Computed values

crystal, symmetry, method, energy of formation [eV/atom]
Sn4S5Te3, #8, PET-OMat-S (machine-learned potential), -0.24